Relaxed structures from a DFT study of these cases:
- C on Si's site with added H near the interface of nitrided SiO2 on the polar faces of 4H-SiC
- C on Si's site near the interface of nitrided SiO2 on the polar faces of 4H-SiC

They can include metastable forms and reference structures, such as a clean host or a free molecule. Learned potentials proposed many of the starting structures, and made any amorphous part.

A periodic cell (C84H4N13O62Si121, charge +2, net moment 1 μB), relaxed in r2SCAN:
284
Lattice="11.0972 0 0 -0.4268 11.089 0 -0.4669 -0.38 26.8402" pbc="T T T"
C 7.983 0.708 0.539
C 2.021 2.063 0.717
C 6.328 6.516 0.745
C 3.275 7.274 0.667
C 0.216 7.939 0.662
C 10.125 2.945 0.793
N 5.002 1.384 0.922
C 1.211 5.056 0.862
N 8.377 8.792 0.886
N 5.403 9.575 0.864
N 2.45 10.261 0.942
N 10.541 10.976 0.898
N 7.089 3.614 0.97
N 4.187 4.285 0.973
N 9.243 5.831 1.005
Si 7.104 10.021 1.241
Si 9.722 1.145 1.298
Si 6.678 1.908 1.341
Si 5.027 7.873 1.277
Si 1.995 8.576 1.326
Si 10.045 9.302 1.285
Si 1.573 0.336 1.355
Si 3.751 2.59 1.356
Si 0.758 3.332 1.421
Si 8.771 4.138 1.422
Si 5.833 4.776 1.433
Si 2.937 5.504 1.425
Si 8.048 7.085 1.399
Si 4.14 10.771 1.355
Si -0.162 6.244 1.458
C 1.578 0.383 3.248
C 9.683 1.138 3.207
C 6.708 1.863 3.238
C 4.987 7.776 3.189
C 1.996 8.497 3.216
C 10.128 9.239 3.202
C 7.127 10.033 3.178
C 4.142 10.74 3.247
C 3.711 2.597 3.258
C 0.743 3.339 3.291
C 8.827 4.094 3.294
C 5.851 4.833 3.301
C 2.878 5.566 3.293
C -0.123 6.291 3.311
C 7.972 7.061 3.276
Si 8.833 10.497 3.836
Si 6.276 0.15 3.873
Si 3.286 0.878 3.888
Si 0.296 1.613 3.878
Si 8.402 2.361 3.882
Si 5.422 3.095 3.896
Si 2.449 3.832 3.911
Si 10.542 4.564 3.916
Si 7.551 5.332 3.918
Si 4.578 6.067 3.903
Si 1.587 6.788 3.901
Si 9.686 7.541 3.899
Si 6.697 8.307 3.857
Si 3.711 9.019 3.862
Si 0.719 9.75 3.866
C 8.835 10.485 5.745
C 6.278 0.145 5.776
C 3.291 0.88 5.784
C 0.298 1.613 5.771
C 8.409 2.358 5.777
C 5.431 3.101 5.788
C 2.446 3.841 5.797
C 10.545 4.573 5.797
C 7.553 5.331 5.802
C 4.577 6.071 5.794
C 1.584 6.795 5.793
C 9.683 7.54 5.787
C 6.69 8.289 5.769
C 3.711 9.011 5.769
C 0.727 9.739 5.764
Si 1.583 0.377 6.384
Si 9.688 1.117 6.382
Si 6.707 1.867 6.412
Si 3.728 2.608 6.409
Si 0.735 3.341 6.402
Si 8.831 4.089 6.403
Si 5.849 4.83 6.423
Si 2.874 5.569 6.416
Si -0.13 6.304 6.403
Si 7.975 7.053 6.416
Si 4.992 7.788 6.419
Si 2.009 8.515 6.412
Si 10.115 9.26 6.397
Si 7.128 10.003 6.401
Si 4.146 10.736 6.405
C 1.584 0.373 8.266
C 9.685 1.115 8.263
C 6.704 1.874 8.304
C 3.731 2.615 8.291
C 0.732 3.346 8.286
C 8.822 4.099 8.278
C 5.843 4.834 8.318
C 2.873 5.574 8.302
C -0.137 6.313 8.283
C 7.977 7.056 8.315
C 4.988 7.788 8.318
C 2.005 8.519 8.312
C 10.118 9.267 8.293
C 7.129 10.003 8.3
C 4.146 10.738 8.303
Si -0.122 -0.095 8.905
Si 7.983 0.639 8.93
Si 4.997 1.378 8.937
Si 2.033 2.089 8.875
Si 10.09 2.848 8.862
Si 7.127 3.604 8.938
Si 1.161 5.101 8.893
Si 9.264 5.813 8.933
Si 0.291 8.024 8.929
Si 8.415 8.781 8.935
Si 5.425 9.504 8.95
Si 2.439 10.245 8.925
Si 4.14 4.338 8.958
Si 6.269 6.558 8.956
Si 3.284 7.291 8.961
C 2.041 2.076 10.743
C 10.082 2.847 10.714
C -0.114 -0.087 10.812
C 7.986 0.646 10.829
C 4.99 1.381 10.834
C 7.131 3.613 10.835
C 1.159 5.112 10.761
C 9.266 5.813 10.838
C 0.281 8.019 10.841
C 8.426 8.794 10.844
C 2.436 10.243 10.833
C 4.134 4.344 10.875
C 6.271 6.565 10.86
C 3.268 7.293 10.891
C 5.425 9.498 10.856
Si 0.724 3.34 11.157
Si 1.588 0.389 11.422
Si 9.701 1.158 11.427
Si 6.697 1.889 11.446
Si 8.858 4.075 11.443
Si 1.968 8.533 11.446
Si 10.141 9.29 11.428
Si 3.696 2.608 11.471
Si 5.856 4.838 11.495
Si 2.829 5.558 11.515
Si -0.129 6.277 11.491
Si 7.993 7.065 11.455
Si 4.981 7.774 11.52
Si 7.134 10.016 11.469
Si 4.153 10.742 11.457
C 0.738 3.296 12.884
C 9.72 1.186 13.324
C 6.681 1.898 13.314
C 8.027 7.11 13.322
C 4.167 10.727 13.349
C 3.648 2.591 13.383
C 8.895 4.06 13.363
C 5.889 4.853 13.409
C -0.136 6.24 13.448
C 4.922 7.761 13.446
C 1.796 8.695 13.387
C 10.353 9.383 13.411
C 7.173 10.018 13.359
C 1.552 0.2 13.474
C 2.791 5.559 13.458
C 0.724 9.792 13.564
Si 0.343 1.786 13.889
Si 8.396 2.373 13.939
Si 2.197 3.739 13.915
Si -0.383 4.354 13.918
Si 7.665 5.358 13.932
Si 6.292 0.172 13.959
Si 3.328 0.834 14.012
Si 5.409 3.131 14.007
Si 9.748 7.616 13.99
Si 6.697 8.293 13.999
Si 3.627 9.053 13.951
Si 8.885 10.585 13.975
Si 4.53 5.986 14.088
Si 1.5 6.799 14.116
C 0.731 3.248 15.207
O 7.945 5.478 15.54
H 6.712 8.28 15.48
O 3.635 0.933 15.636
O 8.395 2.195 15.575
O 3.415 8.986 15.567
O 8.612 10.763 15.603
N 6.321 0.407 15.698
O 4.516 5.673 15.719
N 9.561 7.803 15.7
N 5.359 3.096 15.758
N 1.543 6.883 15.886
Si 7.945 0.756 16.22
Si 5.062 1.452 16.303
H 0.709 3.211 16.296
N 0.768 9.497 16.291
Si 8.993 6.324 16.435
Si 2.152 8.44 16.428
H 0.9 10.49 16.446
O 10.354 5.414 16.661
Si 4.996 4.488 16.757
Si 10.428 8.739 16.89
Si 0.577 6.225 17.221
O 6.117 5.169 17.717
O 7.932 0.854 17.795
O 3.902 3.903 17.839
O 8.223 6.768 17.75
O 4.924 1.5 17.914
O -0.072 7.577 17.86
O 2.736 8.223 17.899
O 9.59 9.596 17.97
Si 6.878 6.341 18.535
O 1.165 5.59 18.611
O 5.966 7.67 18.706
O 0.319 0.522 18.778
Si 3.986 2.555 18.757
O 2.521 1.897 18.913
Si 7.624 0.413 19.316
O 2.099 10.318 19.311
Si 9.975 10.444 19.294
Si 2.533 8.762 19.407
O 6.075 10.324 19.361
Si 1.754 0.638 19.535
Si 5.578 8.821 19.783
O 9.035 -0.099 19.884
O 7.448 5.797 19.935
Si 0.696 6.319 20.04
O 7.346 1.77 20.14
O 10.158 6.172 20.143
O 1.465 7.77 20.127
O 3.993 8.765 20.085
O 4.579 2.786 20.228
O -0.403 9.762 20.609
Si 8.804 5.51 20.773
O 8.907 3.886 20.904
O 1.459 0.786 21.132
O 6.296 8.413 21.165
Si 7.877 2.716 21.361
O 1.21 5.582 21.398
Si 5.095 2.608 21.748
Si 0.212 10.651 21.847
O 6.504 3.392 21.921
O 5.411 1.065 22.156
O 8.569 6.16 22.227
O 7.623 10.4 22.187
O 8.602 1.83 22.511
Si 6.623 9.191 22.528
O 10.544 0.1 22.771
O 3.949 3.111 22.756
O 1.246 9.88 22.828
Si 8.979 0.335 23.006
Si 1.298 5.756 22.995
O 5.306 9.796 23.236
O 2.354 6.903 23.432
Si 5.272 0.222 23.528
Si 7.73 6.612 23.508
O 7.323 8.16 23.515
O 1.815 4.367 23.608
O 6.405 5.692 23.676
O -0.093 6.136 23.721
O 3.716 0.198 23.892
Si 3.179 3.648 24.055
Si 2.027 10.34 24.177
O 8.645 0.023 24.581
O 4.584 7.302 24.715
O 6.14 0.853 24.769
O 4.204 4.663 24.795
Si 5.298 5.845 24.825
O 8.641 6.526 24.827
Si 2.99 7.514 24.772
O 2.551 9.035 24.958
O 1.499 0.115 25.148
O 2.657 2.514 25.087
Si 10.134 6.043 25.076
O -0.057 2.152 25.207
O 8.26 2.381 25.349
Si 7.601 0.871 25.496
O 10.001 4.469 25.465
Si 1.419 1.644 25.677
Si 9.732 2.91 25.809
O 2.527 6.68 26.121
O -0.27 7.157 26.109
O 6.131 5.865 26.213
H 0.792 4.677 26.612

A periodic cell (C84H4N13O62Si121, charge +1), relaxed in r2SCAN:
284
Lattice="11.0972 0 0 -0.4268 11.089 0 -0.4669 -0.38 26.8402" pbc="T T T"
C 7.979 0.698 0.545
C 2.023 2.059 0.707
C 3.285 7.292 0.697
C 0.207 7.944 0.687
C 10.123 2.94 0.791
C 6.339 6.513 0.759
N 5.001 1.372 0.927
C 1.21 5.056 0.86
N 8.371 8.782 0.891
N 5.403 9.562 0.87
N 2.446 10.245 0.941
N 10.539 10.967 0.896
N 7.092 3.602 0.974
N 4.191 4.28 0.973
N 9.246 5.82 1.011
Si 9.724 1.133 1.302
Si 5.026 7.85 1.283
Si 1.991 8.547 1.335
Si 10.043 9.284 1.293
Si 7.1 10.003 1.253
Si 1.573 0.322 1.353
Si 6.676 1.897 1.353
Si 3.754 2.584 1.359
Si 0.759 3.329 1.42
Si 8.773 4.132 1.432
Si 5.839 4.772 1.435
Si 2.942 5.512 1.419
Si 8.046 7.072 1.407
Si 4.136 10.753 1.361
Si -0.162 6.246 1.464
C 1.575 0.372 3.249
C 9.68 1.128 3.213
C 6.706 1.849 3.247
C 4.993 7.765 3.203
C 1.99 8.491 3.234
C 10.124 9.232 3.212
C 7.127 10.022 3.188
C 3.71 2.584 3.26
C 0.742 3.327 3.291
C 8.828 4.081 3.303
C 5.854 4.82 3.305
C 2.88 5.557 3.292
C -0.121 6.28 3.319
C 7.979 7.05 3.284
C 4.139 10.725 3.252
Si 8.835 10.48 3.842
Si 6.274 0.132 3.877
Si 3.284 0.862 3.889
Si 0.297 1.598 3.88
Si 8.404 2.345 3.888
Si 5.422 3.081 3.898
Si 2.45 3.82 3.908
Si 10.545 4.553 3.921
Si 7.554 5.321 3.923
Si 4.581 6.054 3.902
Si 1.589 6.778 3.905
Si 9.689 7.53 3.905
Si 6.699 8.29 3.859
Si 3.708 8.998 3.862
Si 0.72 9.732 3.871
C 6.275 0.126 5.786
C 3.288 0.861 5.789
C 0.298 1.596 5.779
C 8.409 2.341 5.786
C 5.428 3.082 5.794
C 2.445 3.82 5.796
C 10.548 4.557 5.808
C 7.555 5.315 5.809
C 4.578 6.051 5.795
C 1.588 6.777 5.801
C 9.689 7.525 5.797
C 6.697 8.272 5.772
C 3.711 8.992 5.776
C 0.726 9.725 5.775
C 8.835 10.47 5.756
Si 1.579 0.359 6.392
Si 9.686 1.1 6.388
Si 6.704 1.848 6.413
Si 3.723 2.586 6.41
Si 0.735 3.322 6.408
Si 8.831 4.074 6.405
Si 5.849 4.812 6.42
Si 2.875 5.545 6.409
Si -0.126 6.292 6.409
Si 7.979 7.041 6.418
Si 4.997 7.772 6.409
Si 2.008 8.5 6.416
Si 10.116 9.247 6.405
Si 7.129 9.987 6.404
Si 4.14 10.716 6.408
C 1.581 0.349 8.281
C 9.685 1.095 8.276
C 6.702 1.85 8.31
C 3.725 2.583 8.3
C 0.736 3.32 8.301
C 8.826 4.078 8.284
C 5.845 4.806 8.317
C 2.878 5.536 8.293
C -0.129 6.295 8.296
C 7.986 7.037 8.322
C 5.001 7.762 8.305
C 2.01 8.492 8.327
C 10.12 9.249 8.308
C 7.129 9.981 8.311
C 4.139 10.711 8.314
Si -0.122 -0.114 8.92
Si 7.981 0.618 8.932
Si 4.994 1.351 8.938
Si 2.029 2.056 8.898
Si 10.091 2.828 8.866
Si 7.129 3.579 8.935
Si 1.166 5.077 8.896
Si 9.271 5.793 8.932
Si 6.277 6.531 8.943
Si 3.304 7.247 8.933
Si 0.29 8.011 8.947
Si 8.42 8.765 8.948
Si 5.42 9.479 8.944
Si 2.428 10.221 8.945
Si 4.143 4.303 8.953
C 10.081 2.829 10.721
C -0.127 -0.094 10.834
C 7.977 0.625 10.838
C 4.985 1.347 10.839
C 2.029 2.027 10.78
C 7.136 3.583 10.837
C 1.167 5.084 10.771
C 9.279 5.793 10.84
C 6.289 6.525 10.847
C 3.315 7.216 10.829
C 4.144 4.288 10.878
C 0.286 8.013 10.877
C 8.434 8.781 10.868
C 5.413 9.466 10.855
C 2.419 10.202 10.872
Si 0.725 3.31 11.169
Si 9.688 1.148 11.432
Si 6.687 1.862 11.445
Si 8.862 4.06 11.435
Si 8.002 7.039 11.438
Si 2.034 8.433 11.415
Si 1.554 0.338 11.509
Si 3.689 2.557 11.484
Si 5.864 4.801 11.487
Si 2.853 5.505 11.499
Si -0.116 6.266 11.494
Si 5.002 7.725 11.49
Si 10.147 9.308 11.491
Si 7.115 9.992 11.46
Si 4.135 10.714 11.461
C 0.723 3.293 12.901
C 9.681 1.194 13.338
C 6.658 1.877 13.321
C 8.032 7.075 13.301
C 2.14 8.308 13.252
C 3.629 2.524 13.408
C 8.897 4.059 13.357
C 5.9 4.808 13.41
C 5.007 7.693 13.433
C 7.094 10.004 13.356
C 4.115 10.698 13.353
C 2.836 5.446 13.464
C -0.107 6.263 13.462
H 1.418 9.067 13.525
C 10.203 9.444 13.487
C 1.438 0.233 13.646
Si 8.367 2.384 13.929
Si 2.2 3.691 13.922
Si -0.385 4.382 13.92
Si 7.668 5.334 13.927
Si 3.738 8.957 13.898
Si 6.227 0.164 13.971
Si 0.28 1.844 13.952
Si 5.388 3.098 14.017
Si 9.709 7.617 13.97
Si 6.721 8.25 13.987
Si 8.743 10.614 13.965
Si 3.269 0.794 14.093
Si 4.562 5.939 14.079
Si 1.611 6.714 14.073
C 0.267 10.1 14.252
C 0.694 3.29 15.232
O 7.962 5.443 15.543
H 6.719 8.247 15.468
O 3.411 9.097 15.499
O 8.358 2.223 15.568
N 0.502 9.629 15.554
O 8.521 10.777 15.6
N 6.271 0.422 15.718
O 3.604 0.932 15.701
O 4.556 5.69 15.725
N 9.408 7.813 15.653
N 5.336 3.098 15.778
N 1.612 7.021 15.838
Si 7.887 0.799 16.22
Si 2.011 8.706 16.183
Si 5.02 1.466 16.346
H 0.664 3.276 16.321
Si 8.995 6.321 16.418
O 10.425 5.533 16.627
Si 10.311 8.879 16.631
Si 5.023 4.507 16.763
Si 0.61 6.418 17.147
O -0.017 7.848 17.628
O 6.163 5.178 17.714
O 2.231 9.049 17.714
O 7.901 0.944 17.789
O 8.313 6.712 17.789
O 9.685 9.811 17.786
O 3.934 3.974 17.877
O 4.865 1.537 17.96
Si 6.937 6.333 18.539
O 1.169 5.819 18.556
O 6.103 7.71 18.655
O 0.443 0.608 18.751
Si 4.02 2.65 18.828
O 2.527 2.113 19.125
Si 10.059 10.541 19.192
Si 7.661 0.457 19.306
Si 2.44 9.048 19.317
O 6.122 10.36 19.325
O 3.973 8.736 19.645
Si 1.746 0.843 19.7
Si 5.572 8.857 19.666
O 2.232 10.591 19.746
O 9.099 -0.06 19.796
O 7.466 5.796 19.956
Si 0.706 6.486 20.011
O 1.453 7.949 19.998
O 10.168 6.272 20.11
O 7.411 1.801 20.157
O 4.72 2.887 20.25
O -0.363 9.828 20.516
Si 8.849 5.543 20.768
O 8.992 3.916 20.892
O 6.066 8.466 21.146
O 1.201 0.985 21.232
Si 7.971 2.738 21.371
O 1.237 5.777 21.365
Si 5.194 2.661 21.78
Si 0.152 10.679 21.836
O 6.618 3.417 21.971
O 7.513 10.44 22.087
O 5.48 1.106 22.166
O 8.597 6.169 22.222
O 8.707 1.814 22.483
Si 6.529 9.223 22.484
O 10.447 -0.119 22.81
O 4.033 3.145 22.775
O 1.271 9.948 22.754
Si 8.912 0.283 22.98
Si 1.317 5.829 22.982
O 5.276 9.841 23.287
O 2.361 6.965 23.45
O 7.313 8.187 23.397
Si 5.262 0.281 23.545
O 1.862 4.402 23.476
Si 7.731 6.643 23.483
O 6.403 5.733 23.668
O -0.082 6.132 23.724
O 3.691 0.292 23.824
Si 3.193 3.695 24.031
Si 2.032 10.397 24.124
O 8.522 -0.024 24.536
O 4.604 7.352 24.712
O 6.09 0.909 24.809
O 4.188 4.723 24.787
Si 5.302 5.889 24.833
O 8.648 6.591 24.793
Si 3.006 7.57 24.794
O 2.593 9.11 24.901
O 1.496 0.157 25.099
O 2.63 2.579 25.061
Si 10.126 6.064 25.08
O -0.06 2.179 25.199
O 8.268 2.351 25.335
O 9.948 4.482 25.444
Si 7.568 0.866 25.51
Si 1.418 1.674 25.667
Si 9.722 2.919 25.809
O 2.522 6.749 26.117
O -0.282 7.141 26.118
O 6.14 5.869 26.21
H 0.782 4.683 26.609

A periodic cell (C84H4N13O62Si121, charge +2, net moment 1 μB), relaxed in r2SCAN:
284
Lattice="11.0972 0 0 -0.4268 11.089 0 -0.4669 -0.38 26.8402" pbc="T T T"
C 7.986 0.702 0.553
C 2.031 2.061 0.714
C 3.292 7.289 0.698
C 0.214 7.95 0.69
C 10.132 2.94 0.798
C 6.346 6.515 0.759
N 5.008 1.377 0.929
C 1.219 5.059 0.866
N 8.378 8.787 0.891
N 5.409 9.566 0.87
N 2.454 10.25 0.945
N 10.547 10.972 0.9
N 7.098 3.607 0.975
N 4.197 4.284 0.976
N 9.254 5.825 1.01
Si 9.732 1.136 1.307
Si 5.033 7.853 1.28
Si 1.999 8.552 1.331
Si 10.05 9.29 1.292
Si 7.106 10.007 1.254
Si 1.58 0.325 1.357
Si 6.683 1.902 1.354
Si 3.761 2.589 1.361
Si 0.767 3.332 1.423
Si 8.78 4.136 1.429
Si 5.846 4.777 1.435
Si 2.949 5.515 1.425
Si 8.053 7.077 1.403
Si 4.143 10.758 1.36
Si -0.154 6.25 1.466
C 9.687 1.133 3.216
C 6.713 1.856 3.248
C 4.998 7.772 3.203
C 1.997 8.497 3.232
C 10.129 9.239 3.213
C 7.132 10.027 3.19
C 1.582 0.378 3.252
C 3.717 2.591 3.263
C 0.749 3.333 3.295
C 8.834 4.087 3.301
C 5.86 4.828 3.306
C 2.886 5.563 3.297
C -0.116 6.287 3.321
C 7.984 7.057 3.283
C 4.146 10.732 3.253
Si 8.841 10.486 3.841
Si 6.281 0.139 3.876
Si 3.291 0.869 3.887
Si 0.304 1.604 3.88
Si 8.411 2.352 3.886
Si 5.43 3.089 3.895
Si 2.457 3.829 3.908
Si 10.55 4.56 3.916
Si 7.561 5.328 3.918
Si 4.587 6.063 3.901
Si 1.595 6.786 3.902
Si 9.694 7.538 3.9
Si 6.703 8.297 3.858
Si 3.715 9.005 3.859
Si 0.726 9.738 3.867
C 6.281 0.135 5.787
C 3.295 0.872 5.789
C 0.305 1.606 5.78
C 8.416 2.349 5.787
C 5.438 3.092 5.791
C 2.452 3.834 5.8
C 10.551 4.567 5.802
C 7.562 5.324 5.807
C 4.584 6.063 5.798
C 1.591 6.79 5.8
C 9.691 7.536 5.795
C 6.698 8.281 5.777
C 3.715 9.003 5.776
C 0.731 9.736 5.774
C 8.84 10.479 5.757
Si 1.586 0.369 6.388
Si 9.694 1.108 6.385
Si 6.711 1.858 6.408
Si 3.734 2.6 6.399
Si 0.738 3.335 6.396
Si 8.837 4.082 6.398
Si 5.856 4.823 6.412
Si 2.879 5.564 6.407
Si -0.125 6.301 6.397
Si 7.983 7.05 6.411
Si 4.996 7.783 6.411
Si 2.012 8.513 6.408
Si 10.121 9.257 6.398
Si 7.134 9.996 6.4
Si 4.146 10.728 6.404
C 1.59 0.366 8.282
C 9.695 1.101 8.277
C 6.711 1.86 8.31
C 3.741 2.605 8.287
C 0.737 3.338 8.289
C 8.831 4.085 8.284
C 5.853 4.822 8.313
C 2.88 5.566 8.302
C -0.132 6.305 8.287
C 7.985 7.046 8.322
C 4.992 7.778 8.32
C 2.007 8.512 8.32
C 10.126 9.258 8.306
C 7.136 9.991 8.312
C 4.145 10.725 8.316
Si -0.11 -0.109 8.921
Si 7.992 0.628 8.927
Si 5.002 1.366 8.93
Si 2.041 2.086 8.867
Si 10.097 2.834 8.859
Si 7.133 3.59 8.927
Si 4.148 4.328 8.935
Si 1.165 5.093 8.878
Si 9.269 5.799 8.919
Si 6.272 6.546 8.934
Si 0.296 8.017 8.926
Si 8.425 8.773 8.937
Si 5.428 9.496 8.941
Si 2.435 10.234 8.942
Si 3.284 7.285 8.952
C 2.054 2.086 10.731
C 10.091 2.827 10.722
C -0.096 -0.104 10.847
C 7.997 0.632 10.839
C 4.995 1.366 10.839
C 7.138 3.593 10.835
C 1.165 5.105 10.756
C 9.269 5.791 10.842
C 6.27 6.548 10.845
C 4.149 4.335 10.855
C 3.263 7.286 10.893
C 0.282 7.999 10.85
C 8.443 8.778 10.865
C 5.427 9.486 10.858
C 2.425 10.228 10.874
Si 0.735 3.33 11.142
Si 9.719 1.133 11.429
Si 6.703 1.868 11.439
Si 8.864 4.049 11.431
Si 7.986 7.041 11.415
Si 1.603 0.415 11.472
Si 3.71 2.606 11.452
Si 5.864 4.82 11.468
Si 2.846 5.542 11.476
Si -0.124 6.262 11.463
Si 4.979 7.758 11.481
Si 1.951 8.511 11.485
Si 10.169 9.27 11.467
Si 7.14 10.001 11.452
Si 4.146 10.727 11.455
C 0.736 3.356 12.873
C 9.752 1.152 13.347
C 6.69 1.87 13.319
C 7.976 7.048 13.303
C 1.661 0.641 13.372
C 3.707 2.63 13.375
C 8.897 4.028 13.37
C 5.901 4.832 13.396
C 2.831 5.501 13.425
C 4.921 7.731 13.418
C 1.802 8.518 13.442
C 7.17 9.996 13.355
C 4.144 10.704 13.36
C -0.146 6.22 13.488
C 10.305 9.251 13.467
Si 0.359 1.862 13.903
Si 8.409 2.33 13.935
Si 2.217 3.727 13.895
Si -0.389 4.355 13.914
Si 7.646 5.298 13.918
Si 9.66 7.508 13.892
Si 6.662 8.272 13.934
Si 3.641 9.01 13.94
Si 6.278 0.149 13.962
Si 3.365 0.901 14.013
Si 5.436 3.124 14.003
Si 8.884 10.549 13.983
Si 4.552 5.956 14.066
Si 1.558 6.65 14.105
C 0.589 9.14 14.133
C 0.734 3.304 15.204
H 6.705 8.252 15.432
O 7.918 5.429 15.548
N 0.668 9.196 15.509
O 3.649 0.958 15.639
O 8.419 2.151 15.575
O 3.515 8.927 15.569
O 8.574 10.683 15.619
N 6.312 0.392 15.707
O 4.554 5.675 15.706
N 9.324 7.81 15.702
H 8.401 8.276 15.705
N 5.391 3.097 15.765
N 1.671 6.733 15.882
Si 7.931 0.733 16.221
Si 2.171 8.368 16.241
Si 5.063 1.459 16.317
H 0.719 3.262 16.293
Si 8.939 6.211 16.497
O 10.364 5.451 16.637
Si 5.013 4.486 16.749
Si -0.631 8.812 16.68
Si 0.619 6.229 17.186
O -0.033 7.664 17.62
O 6.13 5.169 17.722
O 7.921 0.857 17.791
O 3.916 3.933 17.842
O 8.214 6.749 17.788
O 2.376 8.623 17.774
O 9.982 9.845 17.771
O 4.884 1.514 17.925
O 1.137 5.675 18.614
Si 6.847 6.333 18.58
O 5.956 7.676 18.695
Si 4.006 2.603 18.79
O 0.237 0.782 18.957
O 2.51 2.05 19.042
Si 7.608 0.339 19.29
O 5.969 10.345 19.299
Si 10.042 10.532 19.264
Si 2.387 8.931 19.361
O 2.038 10.502 19.448
Si 1.7 0.832 19.681
Si 5.49 8.844 19.735
O 8.528 10.663 19.706
O 3.889 8.751 19.887
O 7.424 5.795 19.971
O 1.357 7.873 20.036
O 10.12 6.207 20.096
Si 0.655 6.389 20.054
O 7.479 1.68 20.162
O 4.683 2.817 20.225
O -0.359 9.856 20.584
O 8.948 3.867 20.847
Si 8.805 5.492 20.778
O 6.14 8.475 21.15
O 1.405 0.913 21.278
Si 7.956 2.681 21.362
O 1.194 5.693 21.399
Si 5.158 2.614 21.762
O 6.588 3.367 21.909
Si 0.217 10.683 21.895
O 7.588 10.424 22.136
O 5.456 1.067 22.159
O 8.595 6.101 22.24
O 8.695 1.817 22.513
Si 6.59 9.212 22.508
O 10.512 -0.013 22.831
O 4.007 3.125 22.752
O 1.283 9.889 22.812
Si 8.957 0.299 23.026
Si 1.305 5.794 23.016
O 5.323 9.82 23.292
O 2.356 6.938 23.449
O 7.349 8.149 23.404
O 1.851 4.376 23.524
Si 7.738 6.599 23.501
Si 5.282 0.25 23.554
O 6.408 5.693 23.669
O -0.092 6.127 23.74
O 3.716 0.239 23.859
Si 3.196 3.662 24.038
Si 2.052 10.357 24.176
O 8.574 -0.023 24.577
O 4.607 7.314 24.69
O 6.123 0.897 24.795
O 4.206 4.679 24.785
Si 5.307 5.856 24.833
O 8.643 6.553 24.817
Si 3.012 7.529 24.797
O 2.606 9.067 24.947
O 1.509 0.129 25.128
O 2.65 2.535 25.06
Si 10.129 6.052 25.102
O -0.05 2.159 25.204
O 8.279 2.353 25.342
Si 7.587 0.866 25.525
O 9.976 4.468 25.458
Si 1.427 1.655 25.678
Si 9.738 2.908 25.817
O 2.54 6.701 26.12
O -0.277 7.143 26.123
O 6.141 5.859 26.211
H 0.796 4.685 26.615
